DFT results

When the (11-20) surface of hexagonal-diamond Ge (P63/mmc) (10.0 Å film, hydrogen-capped) is calculated with LDA, the calculated band gap E$_{g}$ is 1.13 eV.
We ran GGA-PBEsol on the (010) surface of SnSi7 (Cmm2) (19.0 Å film, hydrogen-capped) and found that its surface energy referenced to the bulk and molecular H$_{2}$ is 0.387 J/m2.